First-principles data

At the r2SCAN, initial state alone level, AgCdBeAlS4 (#82) (element: Ag) shows a mean initial-state estimate of the Ag 3d5/2 binding energy of 366.06 eV and a range of the initial-state estimates of Ag 3d5/2 over the sites of 0.00 eV.